Within DFT (PBE), Zr4TaGa2C3 in R3m is found to have a G of 103 GPa and an elastic modulus (E) of 252 GPa.